DFT results

Formula & Space group & System & Method & Remark & Result \\
\hline
FeAg$_2$Al$_3$Ga$_3$ & No. 189 & keeping the FeZn$_2$Al$_3$Ga$_3$ lattice & PBEsol & - & mean distance to the nearest neighbour 2.524 Å; mean distance from the Ag site to its 9 nearest neighbours 2.716 Å \\
SrYAuS$_3$ & No. 63 & - & WC & doubtful: it includes the strain energy of another functional's geometry & energy of formation -1.63 eV per atom \\
C$_{16}$H$_{10}$ZnN$_4$O$_2$ & No. 2 & under uniaxial strain of -1.2% in the [100] direction & rVV10 & doubtful: the cell isn't fully relaxed & hole mass (harmonic mean over directions) 2.526 m_e; energy relative to the unstrained cell 0.046 meV/atom; uniaxial stress, positive in tension -0.074 GPa \\
UNi$_5$ & No. 216 & - & BEEF-vdW & without LO-TO splitting & top optical phonon 385 cm⁻¹ \\